First-principles data

With HSE06, we obtain for an Al_Zr-Al_Hf pair in HZO [Pc] (polar orthorhombic phase, Hf and Zr in alternate (001) planes, charge -1, spin 1/2, about C1 symmetry, nucleus: Zr with 7 O at 2.01 to 2.40 Å, 2.4 Å from the atom with the most spin) (remark: this charge is never the stable one; the isotropic part is numerically unsure by about 3 MHz; the isotropic part lacks core polarization) a smallest-magnitude principal value of the ⁹¹Zr hyperfine tensor of 5.11 MHz, a ⁹¹Zr principal hyperfine coupling constant of intermediate magnitude of 5.73 MHz and a zirconium-91 principal hyperfine coupling (largest in magnitude) of 6.10 MHz.
Calculations on I_i diffusion in aluminum [Fm-3m] (in its equilibrium configuration I kicks out a host Al atom and occupies its site) with RPBE + harmonic transition-state theory on rescaled r²SCAN geometries and vibrations (remark: not checked against measurements; the small cell strains the interstitial, raising its energy; the small cell strains the saddle, raising its energy; one saddle of the network is mostly a move of host atoms, with an assumed prefactor; a lower path may have been missed; most of the impurity would be trapped at vacancies, so a measured diffusivity would be lower; reaching this path from the most stable site may cost more) yield a common logarithm of the diffusion constant in m² s⁻¹ at 100 °C of -19.4, a common logarithm of the diffusion constant in m² s⁻¹ at 400 °C of -14.4, a common logarithm of the diffusion constant in m² s⁻¹ at 800 °C of -12.1, a diffusion Ea (local Arrhenius slope, 400 °C) of 0.83 eV and a base-10 logarithm of the Arrhenius prefactor for diffusion in m²/s at 400 °C of -8.2.